At the r²SCAN level, BaAsF5 (Pbcm) shows an average self-force constant of Ba of 105 N/m, an average self-force constant of As of 318 N/m and an average self-force constant of F of 95 N/m.
According to r²SCAN, B2 ScPd has an average self-force constant of Sc of 100 N/m and an average self-force constant of Pd of 43 N/m.
At the r²SCAN level, YScGe2O7 (C2) shows an average self-force constant of Y of 236 N/m, an average self-force constant of Sc of 254 N/m, an average self-force constant of Ge of 584 N/m and an average self-force constant of O of 259 N/m.
According to r2SCAN+rVV10, SrCaAuBi (F-43m) has an average self-force constant of Sr of 67 N/m, an average self-force constant of Ca of 46 N/m, an average self-force constant of Au of 13 N/m and an average self-force constant of Bi of 73 N/m.
At the r²SCAN level, BaZnB2O5 (C2) shows an average self-force constant of Ba of 97 N/m, an average self-force constant of Zn of 196 N/m, an average self-force constant of B of 627 N/m and an average self-force constant of O of 343 N/m.
According to r²SCAN, NaNd2IrO6 (P2_1/c) has an average self-force constant of Na of 103 N/m, an average self-force constant of Nd of 183 N/m, an average self-force constant of Ir of 683 N/m and an average self-force constant of O of 183 N/m.
According to r²SCAN, Sc2O2(SeO3) (P2_1/c) has an average self-force constant of Sc of 258 N/m, an average self-force constant of Se of 554 N/m and an average self-force constant of O of 221 N/m.
At the r2SCAN+rVV10 level, CuPt2F12 (P-1) shows an average self-force constant of Cu of 263 N/m, an average self-force constant of Pt of 891 N/m and an average self-force constant of F of 162 N/m.
At the r²SCAN level, Cs2B6H6 (Fm-3m) shows an average self-force constant of Cs of 26 N/m, an average self-force constant of B of 429 N/m and an average self-force constant of H of 139 N/m.
According to r²SCAN, CsPuTeO6 (Imma) has an average self-force constant of Cs of 16 N/m, an average self-force constant of Pu of 507 N/m, an average self-force constant of Te of 651 N/m and an average self-force constant of O of 184 N/m.
At the r²SCAN level, Cs3MnH5 (I4/mcm) shows an average self-force constant of Cs of 23 N/m, an average self-force constant of Mn of 150 N/m and an average self-force constant of H of 39 N/m.
According to r²SCAN, Ca2CuZn2As3 (P6_3/mmc) has an average self-force constant of Ca of 70 N/m, an average self-force constant of Cu of 89 N/m, an average self-force constant of Zn of 78 N/m and an average self-force constant of As of 125 N/m.